First-principles data

ordered Cs<sub>0.25</sub>K<sub>0.75</sub> (No. 123)
functional: DFT (PBE)
volume: 84.0 Å³ per atom